First-principles data

We ran DFT-r2SCAN on Sn2LaCa (Amm2) and found that its Tc (μ* = 0.10) is 1.1 K and its Tc (μ* = 0.16) is 0.25 K.
When TiSb2 (I4/mcm) is calculated with DFT-r2SCAN, the Tc (μ* = 0.10) is 0.00 K and the Tc (μ* = 0.16) is 0.00 K.